{"compound": "reaction O2* → 2 O* on Ru(0001) precovered with 1.3 chd per nm²", "system": "1.59 nm² cell, chd: 1,3-cyclohexadiene", "method": "optB88-vdW//rev-vdW-DF2", "remark": "the same calculation in rev-vdW-DF2 missed its lab check on clean surfaces' barriers; the search may have missed a lower arrangement of the layer; the saddle is mainly another motion than the bond's breaking", "activation barrier for the back reaction starting from separately adsorbed products [eV]": 3.73}
{"compound": "the reaction Si2H6* → 2 SiH3* on Mo(110) precovered with 10.7 F per nm²", "system": "1.12 nm² cell", "method": "optB88-vdW//rev-vdW-DF2", "remark": "the same calculation in rev-vdW-DF2 missed its lab check on clean surfaces' barriers; the layer rearranges into a higher form than its reference, and a lower one may exist; an adsorbed state may be short-lived; the layer has a lower arrangement that the search missed; only an estimate, as no saddle converged; further bonds break past the saddle", "activation barrier for the back reaction starting from separately adsorbed products [eV]": 3.13}